1. KErMgCl6 (P-31c): r²SCAN+rVV10 mean atomic volume 28.1 Å³/atom
2. CsNaLiBr₃ (#63): r²SCAN+rVV10 mean atomic volume 30.6 Å³/atom
3. K₃NdHo₂S₆ (#12): r²SCAN+rVV10 mean atomic volume 25.9 Å³/atom
4. Li2CeYSe4 (P2/m): DFT (r2SCAN) mean atomic volume 24.3 Å³/atom
5. Sr₂Ag₂USe₅ (#12): r²SCAN+rVV10 mean atomic volume 26.2 Å³/atom
6. Hf3Ir2In3 (P-62m): DFT (r2SCAN) mean atomic volume 19.7 Å³/atom
7. Ni₈In₂Sb (#12): DFT (r2SCAN) mean atomic volume 12.9 Å³/atom
8. BaSrAgGe₃ (#69): DFT (r2SCAN) mean atomic volume 26.7 Å³/atom
9. CrMnRh₂ (#123): DFT (r2SCAN) mean atomic volume 13.6 Å³/atom
10. Au₂SbTe₂ (#164): r²SCAN+rVV10 mean atomic volume 25.4 Å³/atom
11. Pd₉Pt₂Zn (#123): DFT (r2SCAN) mean atomic volume 14.8 Å³/atom
12. Fr₄KLiGa₂F₁₂ (#166): DFT (r2SCAN) mean atomic volume 18.3 Å³/atom
13. AlPSe (#11): r²SCAN+rVV10 mean atomic volume 25.0 Å³/atom
14. CuSbSe₂ (#8): r²SCAN+rVV10 mean atomic volume 26.3 Å³/atom
15. C₁₄H₁₂O₄ (#2): r²SCAN+rVV10 mean atomic volume 9.0 Å³/atom
16. Li₂AgAlF₆ (#146): DFT (r2SCAN) mean atomic volume 11.0 Å³/atom